DFT results

Q: What does DFT (r2SCAN) give for MgFeAs (P4/nmm)?
A: The optical absorption per unit volume of a small spherical particle in water between 400 and 700 nm is 10 μm²/μm³ and the optical absorption per unit volume of a small spherical particle in water between 700 and 1350 nm is 2.7 μm²/μm³.